With DFT (r2SCAN), we obtain for an O atom (neighbours Zn at 1.94 Å (which has 4 O), Zn at 2.05 Å (4 O), In at 2.19 Å (6 O), Zn at 2.22 Å (5 O); 2.35 Å from the defect) at interstitial H (charge 0; as H on metal; nearest metals Zn at 1.8 Å, Zn at 2.1 Å, In at 2.6 Å, Zn at 2.8 Å and In at 3.1 Å) in amorphous InGaZnO$_{4}$ cooled from the melt at 3 K/ps (remark: a learned potential made the glass; the structure isn't a minimum in HSE06; this form is never the stable one in HSE06) an atomic s spin population ρ$_{s}$ in the PAW sphere of 0.003 electrons and a n$_{p}$↑ − n$_{p}$↓ within the atomic PAW sphere of 0.095 electrons.
With HSE06 on r2SCAN geometries, we obtain for an H atom (neighbours Zn at 2.20 Å (which has 4 O), In at 2.25 Å (5 O); nearest O at 1.83 and 2.63 Å; H at 0.787 Å) at an O vacancy holding two H (charge +1; as H2; the missing O was bonded to 2 In and 2 Zn; nearest metals In at 2.1 Å, Zn at 2.3 Å, In at 2.6 Å, Zn at 3.0 Å and Ga at 3.4 Å) in amorphous In-Ga-Zn-O (In:Ga:Zn = 1:1:2) (remark: a learned potential made the glass; it may ionize in a larger cell; this form is never the stable one in HSE06) an atomic s spin population ρ$_{s}$ in the PAW sphere of 0.033 electrons.
With HSE06 on r2SCAN geometries, we obtain for an O atom (neighbours Ga at 1.84 Å (which has 3 O), Zn at 1.96 Å (4 O), In at 2.23 Å (6 O); 3.27 Å from the defect) at an O vacancy (charge +1; the missing O was bonded to 2 In and 1 Ga; nearest metals Ga at 1.9 Å, In at 2.2 Å, In at 2.3 Å, Zn at 2.9 Å and In at 3.7 Å) in amorphous In-Ga-Zn oxide (In:Ga:Zn = 1:2:1) (remark: a learned potential made the glass; this form is never the stable one in HSE06) an atomic s spin population ρ$_{s}$ in the PAW sphere of 0.004 electrons and a n$_{p}$↑ − n$_{p}$↓ within the atomic PAW sphere of 0.038 electrons.
With LAK on r2SCAN geometries, we obtain for an In atom (neighbours O at 2.02, 2.03, 2.04 and 2.06 Å; nearest metal Ga at 3.42 Å; 2.32 Å from the defect) at an O vacancy (charge +1; the missing O was bonded to 2 In and 1 Ga; nearest metals Ga at 2.0 Å, In at 2.3 Å, In at 2.4 Å, Ga at 2.9 Å and In at 3.5 Å) in amorphous In-Ga-O with In:Ga = 3:1 (remark: a learned potential made the glass; it may ionize in a larger cell; this form is never the stable one in HSE06) an atomic s spin population ρ$_{s}$ in the PAW sphere of 0.005 electrons, a n$_{p}$↑ − n$_{p}$↓ within the atomic PAW sphere of 0.001 electrons and a d component of the site-projected spin magnetisation (PAW sphere) of 0.003 electrons.
With HSE06 on r2SCAN geometries, we obtain for an In atom (neighbours O at 2.05, 2.10, 2.13, 2.18 and 2.18 Å; nearest metal Zn at 3.05 Å; 4.47 Å from the defect) at an O vacancy (charge +1; the missing O was bonded to 1 In and 2 Ga; nearest metals In at 1.4 Å, Ga at 1.8 Å, Ga at 3.2 Å, Ga at 3.3 Å and Ga at 3.4 Å) in amorphous In-Ga-Zn-O (In:Ga:Zn = 1:4:1) (remark: a learned potential made the glass; this form is never the stable one in HSE06) an atomic s spin population ρ$_{s}$ in the PAW sphere of 0.001 electrons, a n$_{p}$↑ − n$_{p}$↓ within the atomic PAW sphere of 0.002 electrons and a d component of the site-projected spin magnetisation (PAW sphere) of 0.001 electrons.
With HSE06 on r2SCAN geometries, we obtain for an O atom (neighbours Zn at 1.90 Å (which has 4 O), Zn at 1.94 Å (5 O), Zn at 1.97 Å (4 O); 2.48 Å from the defect) at interstitial H (charge 0; as H on metal; nearest metals Zn at 1.7 Å, Zn at 1.8 Å, Zn at 2.4 Å, Zn at 2.7 Å and Zn at 3.4 Å) in amorphous Ga-Zn-O with Ga:Zn = 1:5 (remark: a learned potential made the glass; the structure isn't a minimum in HSE06; this form is never the stable one in HSE06) an atomic s spin population ρ$_{s}$ in the PAW sphere of 0.004 electrons and a n$_{p}$↑ − n$_{p}$↓ within the atomic PAW sphere of 0.156 electrons.
Calculations on an O atom (neighbours Ga at 1.82 Å (which has 3 O), Ga at 1.87 Å (4 O), Ga at 1.99 Å (5 O); 3.69 Å from the defect) at interstitial H (charge 0; as a hydroxyl; nearest metals Ga at 2.2 Å, Ga at 2.6 Å, Ga at 2.7 Å, Ga at 2.7 Å and Ga at 2.7 Å) in amorphous Ga$_{2}$O$_{3}$ with DFT (r2SCAN) (remark: a learned potential made the glass; this form is never the stable one in HSE06) yield an atomic s spin population ρ$_{s}$ in the PAW sphere of 0.007 electrons and a n$_{p}$↑ − n$_{p}$↓ within the atomic PAW sphere of 0.051 electrons.
With DFT (r2SCAN), we obtain for an In atom (neighbours O at 2.07, 2.14, 2.24, 2.24, 2.26 and 2.33 Å; nearest metal In at 3.20 Å; 5.22 Å from the defect) at an O vacancy (charge +1; the missing O was bonded to 3 In; nearest metals In at 2.0 Å, In at 2.1 Å, In at 2.5 Å, In at 3.4 Å and In at 3.7 Å) in amorphous In2O3 (remark: a learned potential made the glass; this form is never the stable one in HSE06) an atomic s spin population ρ$_{s}$ in the PAW sphere of 0.002 electrons, a n$_{p}$↑ − n$_{p}$↓ within the atomic PAW sphere of 0.001 electrons and a d component of the site-projected spin magnetisation (PAW sphere) of 0.001 electrons.